Calculated properties

Calculations on a nitrogen dangling bond with three Al neighbours plus an added F atom, near the interface of an Al2O3 on Al0.25Ga0.75N(0001) stack (Al2O3/Al0.25Ga0.75N interface 2, nitrogen-polar (000-1) orientation of the Al0.25Ga0.75N, 1.3 Å into the Al0.25Ga0.75N) with r²SCAN (remark: one site in one model; shallow levels aren't counted; a lower structure may be missing; the passivant doesn't stay bonded at the defect; the defect moves or rebonds away from this site) yield a stable charge with the Fermi level at the VBM of Al0.25Ga0.75N of 0.00 e and a stable charge with the Fermi level at the CBM of Al0.25Ga0.75N of -2 e.
With HISS, we obtain for a near-interface N dangling bond back-bonded to two Si and one Ga for Si3N4 on polar Al0.25Ga0.75N faces (1.4 Å into amorphous Si3N4 from interface 1 (metal-polar Al0.25Ga0.75N(0001)/Si3N4)) (remark: one site in one model; shallow levels aren't counted; the carrier is trapped on other atoms nearby) a stable charge with the Fermi level at the VBM of Al0.25Ga0.75N of 1 e and a stable charge with the Fermi level at the CBM of Al0.25Ga0.75N of -1 e.
Calculations on N_O near the SiO2/Al0.25Ga0.75N polar-face interfaces (2.1 Å on the SiO2 side of interface 2 (N-face Al0.25Ga0.75N(000-1)/a-SiO2), 1 Ga + 1 Si coordinated site) with HSE (remark: one site in one model; shallow levels aren't counted) yield a stable charge with the Fermi level at the VBM of Al0.25Ga0.75N of 2 e and a stable charge with the Fermi level at the CBM of Al0.25Ga0.75N of -1 e.